Within PBE, Ga2ZnO4 spinel is found to have a mass density of 5.92 g/cc, an energy relative to competing phases of -45 meV per atom and a cohesion energy of 4.45 eV atom⁻¹. In the lab, it shows a density of 6.17 g/cm³ (spinel, single crystal).
Sn3Cu10Pd5 in I4mm, No. 107 was studied in r2SCAN, where its magnetization M equals 0.00 μB/atom.
Within HSE06, NbAgCs2Se4 in Fddd, No. 70 is found to have an E_form of -1.08 eV atom⁻¹.
Mg2BaF6 in P4/mmm, No. 123 was studied in r2SCAN, where its calculated minimum direct energy gap equals 8.18 eV.
AuMn3O6 in P2/m, No. 10 was studied in r2SCAN+U, where its E_form equals -1.58 eV atom⁻¹.
InIr2PS3 in Ima2 was studied in r2SCAN, where its magnetization M equals 0.00 μB/atom.
Within r2SCAN, Li2P2S6 in Pnnm is found to have a magnetization M of 0.00 μB/atom.
Within PBEsol, TiMo2C2 in R-3m is found to have an E_form of -0.48 eV atom⁻¹.
Within r2SCAN, rock-salt ThC is found to have a mass density of 10.51 g/cc, an energy relative to competing phases of -2 meV per atom, a cohesion energy of 7.19 eV atom⁻¹ and a DOS at the Fermi level of 0.395 per eV per atom. In the lab, it shows a density of 10.67 g/cm³ (NaCl type, X-ray density) and a cohesive energy of 1435 kJ/mol (heats of formation).
Within r2SCAN, NbAgSe2 in P63mc, No. 186 is found to have an E_form of -0.69 eV atom⁻¹.
Li2CsBP2 in I4/mmm, No. 139 was studied in r2SCAN+rVV10, where its magnetization M equals 0.00 μB/atom.
Within r2SCAN, DyRh3IrPb in R3m (remark: 4f moments left out) is found to have a magnetization M of 0.00 μB/atom.
PmAu5Zn in I-4m2 was studied in r2SCAN, where its mass density equals 14.86 g/cc, its energy relative to competing phases equals -9 meV per atom and its DOS at the Fermi level equals 0.37 per eV per atom.
LiCsO in P21/m, No. 11 was studied in r2SCAN+rVV10, where its bulk modulus B equals 32 GPa.
Within r2SCAN's harmonic phonons, β-PbF2 is found to have a band gap shift due to zero-point motion in a fixed cell, with phonons from r2SCAN of -835 meV and an electron–phonon band gap shift at 300 K from r2SCAN phonons, excluding thermal expansion of -1250 meV.
Within r2SCAN+U, Fe3Na2F8 in R-3m, No. 166 is found to have a calculated minimum direct energy gap of 2.63 eV.